DFT results

We ran PET-OMat-S (machine-learned potential) on Mn_Fe (site 1 of 4) in ScTi3Fe8 (No. 160) (1 of 24 replaced) and found that its substitution energy is 0.20 eV.
We ran LDA on Ge_As in Sb4AsTe7 (No. 164) (1 of 4 replaced) (remark: doubtful: it includes the strain energy of another functional's geometry) and found that its substitution energy is -0.46 eV.
We ran vdW-DF3-opt2 on Al substituting for Ge (next to 2 Ge and 2 Si) in Sn2Ge3Si7 (Cm) (1 in 9) (remark: doubtful: it includes the strain energy of another functional's geometry) and found that its substitution energy is 0.20 eV.
When Zr_Sr in SrCuAl2 (No. 166) (1 of 8 replaced) is calculated with r2SCAN, the substitution energy is 0.72 eV.
When Zr_Al in CsCl-type ruthenium monoaluminide (1 of 16 replaced) is calculated with LAK (remark: doubtful: it includes the strain energy of another functional's geometry), the substitution energy is -0.02 eV.
When Se_O (next to 1 Mg and 3 Sn) in Mg3Sn2ZnO6 (No. 6) (1 of 24 replaced) is calculated with SOGGA11 (remark: doubtful: it includes the strain energy of another functional's geometry), the substitution energy is 2.82 eV.
When Fe substituting for Co in CaCo2In9 (P6/mmm) (1 in 6) is calculated with PET-OMat-S (machine-learned potential), the substitution energy is 0.38 eV.
We ran MACE-MPA-0 (machine-learned potential) on P substituting for N (site 1 of 4) in Sr2TaN3 (C2/c) (1 in 12) and found that its substitution energy is 1.47 eV.
We ran PBEsol on Hf_Sc in ScNbAs (No. 129) (1 of 8 replaced) and found that its substitution energy is 0.37 eV.
We ran HSE06 on Au_Mg (site 2 of 2) in MgHgS2 (No. 8) (1 of 8 replaced) and found that its substitution energy is 4.25 eV.
When P_B in dicobalt boride (No. 140) (1 of 8 replaced) is calculated with r2SCAN+rVV10, the substitution energy is 0.30 eV.
We ran r2SCAN on Ga substituting for Al in BaPd2Al (R-3m) (1 in 8) and found that its substitution energy is 0.12 eV.
When N_O (next to 1 Bi and 2 Ga) in GaBiO4 (No. 65) (1 of 16 replaced) is calculated with MS-B86bl (remark: doubtful: it includes the strain energy of another functional's geometry), the substitution energy is 4.05 eV.
When Mn_Ti in D019 Ti3In (1 of 18 replaced) is calculated with HSE06 (remark: doubtful: it includes the strain energy of another functional's geometry), the substitution energy is -1.26 eV.
When Zn_Cu in Pt3Cu2 (No. 164) (1 of 14 replaced) is calculated with HSE06, the substitution energy is -1.08 eV.
We ran rMS-RPBEl on substitutional vanadium on the hafnium site in HfFe4Pt (No. 216) (1 of 4 replaced) (remark: doubtful: it includes the strain energy of another functional's geometry) and found that its substitution energy is 1.00 eV.